| Compound | Symmetry | Case | Functional | Remark | Result |
|---|---|---|---|---|---|
| surface reaction between RuOF4* and Si(CH3)3* giving RuOF3* and SiF(CH3)3* on ruthenium (0001) | - | - | harmonic transition-state theory on r2SCAN+rVV10//rev-vdW-DF2 | the same calculation in rev-vdW-DF2 missed its lab check on barriers; no saddle, as the path falls straight to the products; further bonds break past the saddle | log10 of the forward rate constant in s⁻¹ (200 °C, per site at unit coverages) 10.1; log10 of the forward rate constant in s⁻¹ (300 °C, per site at unit coverages) 10.6; log10 of the forward rate constant in s⁻¹ (400 °C, per site at unit coverages) 11.0; log10 of the backward rate constant in s⁻¹ (300 °C, per site at unit coverages) 4.2 |
| AlRu | Pm-3m | free-standing (100) nanofilm (thickness 0.75 nm), 5 atomic layers, both faces Al-terminated, with 5.6 H atoms/nm² adsorbed in an ordered layer on the top face, 300 K, current along [011] | DFT (r2SCAN) | not checked against measurements | ballistic conductance per width (Fermi level shifted by -0.2 eV) 6.74 G₀/nm; ballistic conductance per width (Fermi level shifted by -0.1 eV) 5.93 G₀/nm; ballistic conductance per width (Fermi level shifted by +0.1 eV) 4.80 G₀/nm; ballistic conductance per width (Fermi level shifted by +0.2 eV) 4.61 G₀/nm |
| bare a-InGaZnO4 | - | reaction MoO2Cl2 → MoO2Cl* + Cl* (dissociative adsorption), 1.16 nm² cell | r2SCAN+rVV10 | one patch of a glass that a learned potential made | length of the new Mo-O bond in the product 2.16 Å; length of the new Cl-Zn bond in the product 2.33 Å |
| free-standing HfO2 slab (parent phase: polar orthorhombic Pca21, orientation: (001), cation layers: 4) | - | polar axis c, with 2 × (O replaced by 2 F) on each face per 26 Å² cell, faces named by its polarization as cut | r2SCAN+rVV10 | not checked against measurements; the film left that phase as it relaxed, and what it became depends on the search | excess energy per surface area (mean of both faces, relative to the crystal and free HF and H2O at 0 K) -1.440 J/m²; energy relative to the bulk monoclinic (P21/c) phase and free HF and H2O at 0 K -544.0 meV per cation; vacuum level at the polarization's positive face minus that at its negative face 0.00 eV |
| OH-terminated amorphous SiO2 (4.1 OH nm⁻²) | - | tetrakis(tert-butoxo)hafnium adsorbed on a full inhibitor layer of acetic acid (bound by AcOH + OH* → C2H3O2* + H2O; 3.4 per nm²), less one molecule per cell,, 1.45 nm² cell, gas at 10 Pa | transition-state theory on r2SCAN+rVV10 | not checked against measurements; one patch of a glass that a learned potential made; the slab has a lower form; with estimated vibrations | log10 of the equilibrium fractional coverage by the intact molecule, ignoring reactions (250 °C) -8.6 |
| single gas-phase pair of neutral Ge and Sr atoms | - | lowest electronic state found, spin-unrestricted | scalar-relativistic r2SCAN | - | net number of unpaired spins (0.3 Å apart) 2; net number of unpaired spins (0.35 Å apart) 2; net number of unpaired spins (0.4 Å apart) 2; net number of unpaired spins (0.45 Å apart) 2; net number of unpaired spins (0.5 Å apart) 2; net number of unpaired spins (0.6 Å apart) 4 |
| zinc-blende SiGe | F-43m | Se on Si's site, an ordered alloy, in its lowest form at each charge | DFT (r2SCAN) | not checked against measurements | transition level above valence band (+2/+1) 0.11 eV; pressure coefficient of the transition level's height above the valence band (+2/+1) -2 meV/GPa; pressure coefficient of the transition level's depth below the conduction band (+2/+1) -16 meV/GPa |
| bare Mo(110) surface | - | inhibitor layer of (dimethylamino)dimethyl(octyl)silane (bound by SiMe2(nOct)(NMe2) → SiC12H28N* + ½ H2), 1.54 nm² cell | r2SCAN+rVV10 | this method missed its lab check on layers' densities and losses | saturation coverage (until sites run out or further molecules gain over 1.7 eV less than the first) 2.6 molecules per nm² |
| sapphire (Al2O3) | - | carbon–vacancy defect pair (C_{O}–V_{O}), charge -1, spin 1/2, about C1 symmetry, nucleus: Al with 5 O at 1.89 to 2.08 Å and 1 C at 1.91 Å, 5.68 Å from the atom with the most spin | DD-PBE0 on HSE06 geometries | the isotropic part lacks core polarization | isotropic ²⁷Al hyperfine coupling a 109 MHz; axial ²⁷Al hyperfine coupling b (A∥ = a + 2b) 5.86 MHz |
| gas-phase dissociative ionization e⁻ + Si(O)MeF → SiOF⁺ + CH3 + 2 e⁻ | - | - | r2SCAN-D4//ωB97X-D3(BJ) | not checked against measurements | thermochemical threshold energy at 0 K 13.71 eV |
| gaseous AlMe(vinyl)⁺ | - | singlet, cation of: methyl(vinyl)aluminium | ωB97X-D3(BJ) | - | zero-point energy 2.127 eV |
| surface reaction NH2(a) → NH(a) + H(a) on Rh(111) at a pre-existing NH coverage of 7.9 nm⁻² | - | 1.01 nm² cell | RPBE//rev-vdW-DF2 | not checked against measurements; the layer rearranges into a higher form than its reference, and a lower one may exist | reaction energy (each species adsorbed separately) 0.80 eV |
| Si(100)-(2×1):H with one H per dimer atom | - | etch step (*Si)2(*SiH)SiF + HF(g) + H2O(g) → (*Si)2SiF2 + *SiH2 + H2O(g) (HF breaking the Si-Si dimer bond, with H2O as the proton's relay; doped with P; P in place of a subsurface Si, two bonds from the site), 1.18 nm² cell | rev-vdW-DF2//r2SCAN+rVV10 | not checked against measurements; a state is metallic, and so sensitive to the k-mesh | co-adsorption energy of both molecules before reaction (negative if bound) -0.78 eV |
| SnCl4 adsorbed on bare W(110) | - | coverage 0.88 per nm², reacted: split into Sn (on W) and 4 × Cl (on W), 4 Sn-Cl bonds opened | vdW-DF2 | the same calculation in r2SCAN+rVV10 missed its lab check | reactive adsorption energy from the gas (negative if exothermic) -6.03 eV |
| monoclinic Ga2O3 | - | hydrogen incorporated on the oxygen sublattice (H_{O}), on the 4i site with 3 Ga neighbours at a mean 1.87 Å, in the growth that favours it most, with chemical potentials relative to the elements of -0.71 eV for H and -3.37 eV for O | r2SCAN with HSE06 band edges | not checked against measurements | formation energy with Fermi level at valence band top (charge +1) -1.59 eV; formation energy with Fermi level at valence band top (charge -1) 6.69 eV; formation energy with Fermi level in mid gap 0.51 eV |
| RhCl(CO)2 + CH3OH → RhH(CH3O)Cl(CO)2 (gas phase, oxidative addition) | - | - | transition-state theory with Eckart tunneling on CCSD(T)//ωB97X-D3(BJ) | the same calculation in ωB97M-V missed its lab check on rates; may be far slower at low pressure; its basis overbinds saddles with such heavy atoms, so the barrier is probably too low | log10 of the rate constant in cm³ molecule⁻¹ s⁻¹ (100 °C, high-pressure limit) -24.2; log10 of the rate constant in cm³ molecule⁻¹ s⁻¹ (200 °C, high-pressure limit) -22.2; log10 of the rate constant in cm³ molecule⁻¹ s⁻¹ (300 °C, high-pressure limit) -20.9; log10 of the rate constant in cm³ molecule⁻¹ s⁻¹ (400 °C, high-pressure limit) -19.9 |
| gas-phase reaction MoOCl4 + Si(OH)2(OSiH3)2 → Mo(OSi(OH)(OSiH3)2)(OH)Cl4 | - | second reactant: a molecular model of a geminal silanol; surface modeled: silica | transition-state theory with Eckart tunneling on r2SCAN-D4//ωB97X-D3(BJ) (ωB97X-V for some structures) | not checked against measurements | log10 of the rate constant in cm³ molecule⁻¹ s⁻¹ (100 °C, high-pressure limit) -25.7; log10 of the rate constant in cm³ molecule⁻¹ s⁻¹ (200 °C, high-pressure limit) -23.8; log10 of the rate constant in cm³ molecule⁻¹ s⁻¹ (300 °C, high-pressure limit) -22.5; log10 of the rate constant in cm³ molecule⁻¹ s⁻¹ (400 °C, high-pressure limit) -21.6 |
| gas-phase dissociation SiF3(NHMe)⁺ → SiF3 + NHMe⁺ (rearranged) | - | - | ωB97M-V//ωB97X-D3(BJ) | not checked against measurements | dissociation energy at 0 K 1.18 eV |
| CoSi2(111) (bare, Si-Co-Si termination) | - | surface Co atom (bonded to 7 Si, and to Si of the adsorbate; 0.4 Å below the adsorbate-free surface's top heavy atom) beside reacted SiHCl3 (split into Cl2Si (on Co and Si), H (on Si) and Cl (on Co and Si)), coverage 0.91 per nm² | r2SCAN ΔSCF on r2SCAN+rVV10 geometries | its lab check passed, but had no case like this; its calibration, in a metal, may not carry over; other products may be lower | core-level Co 2p3/2 binding energy (from the Fermi level, calibrated to one measured line) 778.93 eV |